Simulation summary

- K2NiF4-type CdCl4Rb2: r²SCAN density 3.19 g/cm3, formation energy with respect to competing phases 8 meV per atom, cohesive energy of the solid 3.01 eV/atom
- Rb2ZnCo2S4 (P42/nnm): r²SCAN net magnetic moment μ 0.0 μB/atom
- tetragonal BrCl4Cs2Sb (I4mm): G0W0 with the Bethe-Salpeter equation (from r2SCAN) (remark: estimated for the indirect exciton, with the direct one at 3.96 eV) computed optical gap E_opt from G_0W_0 plus the Bethe-Salpeter equation 3.66 eV
- tetragonal CuPr2Sb4 (P-4m2): r2SCAN+rVV10 (remark: 4f levels left out) computed electronic band gap 0.0 eV
- orthorhombic B2IrOs (Pmm2): r²SCAN E_form -0.2 eV/atom
- trigonal Eu2F2P (P-3m1): GGA-PBE density 6.17 g/cm3, formation energy with respect to competing phases -3 meV per atom, cohesive energy of the solid 4.67 eV/atom, electronic density of states at the Fermi level N(EF) 1.43 per eV per atom
- monoclinic Fe2O7Si2 (C2/m): r²SCAN largest site-resolved magnetic moment 3.91 μB, volume magnetization μ0M 0.00 T, magnetic energy difference ΔE = E_other − EFM (lowest-energy other order) -59 meV per magnetic atom
- cubic Ca2GaLi (Fm-3m): r²SCAN E_form -0.3 eV/atom
- tetragonal Cs2F5NbS (I4mm): r2SCANh computed electronic band gap 4.1 eV
- rhombohedral CsIrSe2 (R-3m): GGA-PBE volume 26 A^3/atom
- cubic RhTe3 (Im-3): r2SCAN+rVV10 E_form -0.2 eV/atom
- V2O(PO4)2F2 (I4mm): r2SCAN+U volume 14 A^3/atom
- BeCN2 (I-42d): r²SCAN E_form -0.5 eV/atom
- WNiSi (Imma): r²SCAN density 12.35 g/cm3, formation energy with respect to competing phases 27 meV per atom, cohesive energy of the solid 6.16 eV/atom, electronic density of states at the Fermi level N(EF) 0.51 per eV per atom
- triclinic Ni7O11V2 (P-1): r2SCAN+U computed electronic band gap 1.2 eV
- Heusler AlCo2Ti: PBEsol+DMFT at 600 K with a fixed double counting, paramagnetic computed paramagnetic-phase band gap from dynamical mean-field theory 0.0 eV, m*/m_band (DMFT) 1.7, Sommerfeld parameter γ per f.u. in dynamical mean-field theory (DMFT) 19.5 mJ/(mol K²), highest DMFT-calculated instantaneous local moment along the quantization axis 1.58 μB, maximum persistent local magnetic moment along one axis in the paramagnetic state (DMFT) 0.4 μB